Calculated properties

Within DFT-r2SCAN, antiperovskite PtMn$_{3}$N (at the lattice parameters of Mn$_{3}$CuN) is found to have a mean NN distance of 2.131 Å and an average distance from the Pt site to its 12 nearest neighbors of 2.783 Å.
Sc2B (R-3m) (on the lattice of Y2B) was studied in DFT-PBEsol, where its mean NN distance equals 2.408 Å and its average distance from the Sc site to its 3 nearest neighbors equals 2.408 Å.
alarsite (AlAsO$_{4}$) ((0001) biaxial strain, ε$_{∥}$ = +1.5%, ε$_{⊥}$ = 0) was studied in DFT-HSE06, where its mean NN distance equals 1.682 Å, its shortest Al–neighbor distance in the first coordination shell equals 1.748 Å and its longest Al–X distance (X = first-shell neighbor) equals 1.751 Å.
Within r²SCAN+D3(BJ), 3R-NbSe$_{2}$ (under uniaxial strain of -1.5% in the [11-20] direction, other dimensions fixed) is found to have a mean NN distance of 2.588 Å, a shortest Se–neighbor distance in the first coordination shell of 2.586 Å and a longest Se–X distance (X = first-shell neighbor) of 2.599 Å.
Sc$_{2}$GeTe (P6$_{3}$/mmc, #194) (under uniaxial strain of +3.6% in the [11-20] direction, other dimensions fixed) was studied in DFT-r2SCAN, where its mean NN distance equals 2.811 Å, its shortest Sc–neighbor distance in the first coordination shell equals 2.742 Å and its longest Sc–X distance (X = first-shell neighbor) equals 3.049 Å.
Within DFT-r2SCAN, Sr3GeO (Imma) (on the lattice of Ba3GeO) is found to have a mean NN distance of 2.842 Å and an average distance from the Sr site to its 2 nearest neighbors of 2.727 Å.
Within DFT-r2SCAN, TlSrCsI$_{6}$ (P312, #149) (at the lattice parameters of CsSrInI$_{6}$) is found to have a mean NN distance of 3.141 Å and an average distance from the Tl site to its 6 nearest neighbors of 3.023 Å.
IrAl$_{2}$ (Pmmm, #47) was studied in DFT-r2SCAN (remark: doubtful), where its mean NN distance equals 2.610 Å, its lattice parameter along the a axis equals 2.911 Å, its b-axis lattice constant equals 3.542 Å and its length of lattice vector c equals 8.236 Å.
InLaSi$_{2}$ (P-3m1, #164) ((11-20) biaxial strain, ε$_{∥}$ = -4.5%, ε$_{⊥}$ = 0) was studied in DFT-r2SCAN, where its mean NN distance equals 2.623 Å, its shortest Si–neighbor distance in the first coordination shell equals 2.383 Å and its longest Si–X distance (X = first-shell neighbor) equals 3.076 Å.
BiTlCl$_{6}$ (P312, #149) (at the lattice parameters of InBiCl$_{6}$) was studied in HSE06+D3, where its mean NN distance equals 2.614 Å and its average distance from the Tl site to its 6 nearest neighbors equals 2.599 Å.
Within DFT-r2SCAN, K2PtBr4 (P4/mmm) (on the lattice of K2PtCl4) is found to have a mean NN distance of 2.664 Å and a first-shell ⟨d⟩ at the Br site of 2.438 Å.
ordered Ga$_{0.5}$Al$_{0.5}$As$_{0.5}$Sb$_{0.5}$ (R3m, #160) (shear strain of +1.5% between the [11-20] and [0001] directions) was studied in DFT-r2SCAN, where its mean NN distance equals 2.522 Å, its shortest Sb–neighbor distance in the first coordination shell equals 2.596 Å and its longest Sb–X distance (X = first-shell neighbor) equals 2.670 Å.